Formula  Space group  Case  Theory  Result
ZrCo3Si2  No. 191  tin substituting for silicon, site fraction 1/12  r2SCAN meta-GGA  density of states within about 0.4 eV of the Fermi energy 0.572 states/eV per atom
Sc2Cu2Si3  P21/m  neutral Cu-on-Sc antisite (12-fold site), 28-atom cell  HSE12s  density of states within about 0.4 eV of the Fermi energy 0.180 states/eV per atom
Pt2GeSi  No. 26  neutral silicon vacancy (site 1 of 2), 32 atoms per supercell  HSE06 hybrid DFT  density of states within about 0.4 eV of the Fermi energy 0.199 states/eV per atom
C15 NbCo2  -  antimony substituting for niobium, site fraction 1/8  DFT (PBEsol)  density of states within about 0.4 eV of the Fermi energy 1.457 states/eV per atom
TaRu6Al5  No. 12  nickel substituting for ruthenium (next to 7 Al, 6 Ru and 1 Ta), site fraction 1/18  HSEsol  density of states within about 0.4 eV of the Fermi energy 0.394 states/eV per atom
CaY3Ni8  Cm  -  HSE06 hybrid DFT  density of states within about 0.4 eV of the Fermi energy 0.499 states/eV per atom
NbRh2Cu  P4/mmm  neutral Cu vacancy, 32-atom cell  HSE06 hybrid DFT  density of states within about 0.4 eV of the Fermi energy 0.193 states/eV per atom
In5Ga2As2Sb5  No. 160  -  optB86b-vdW  density of states within about 0.4 eV of the Fermi energy 0.071 states/eV per atom
MnFe14Ge  No. 65  -  r2SCAN meta-GGA  density of states within about 0.4 eV of the Fermi energy 0.696 states/eV per atom; spin polarization near the Fermi level -45.36 %; maximum local spin moment 3.118 Bohr magnetons
Ti4Co7Ge6  No. 229  nickel substituting for titanium, Ni doping level: 12.5%  HSE06 hybrid DFT  density of states within about 0.4 eV of the Fermi energy 0.243 states/eV per atom
BaPt2Cd4  No. 136  lithium substituting for cadmium, site fraction 1/16  DFT (PBEsol)  density of states within about 0.4 eV of the Fermi energy 0.372 states/eV per atom
TiNi2Si6  P-3m1  Sc substituting for Ti, 1 in 4  DFT (PBEsol)  density of states within about 0.4 eV of the Fermi energy 0.348 states/eV per atom
PtCuAl2  Fm-3m  neutral Pt vacancy, 32-atom cell  r2SCAN meta-GGA  density of states within about 0.4 eV of the Fermi energy 0.221 states/eV per atom
Nb2V3Al  No. 166  neutral aluminum-on-niobium antisite defect, 24 atoms per supercell  DFT-LDA  density of states within about 0.4 eV of the Fermi energy 1.039 states/eV per atom
YScZn6  P4/mmm  Ag substituting for Zn (next to 2 Sc, 2 Y and 10 Zn), 1 in 24  DFT (PBEsol)  density of states within about 0.4 eV of the Fermi energy 0.284 states/eV per atom
ZrTe  P-6m2  Na substituting for Zr, 6.25% Na  HSE06 hybrid DFT  density of states within about 0.4 eV of the Fermi energy 0.296 states/eV per atom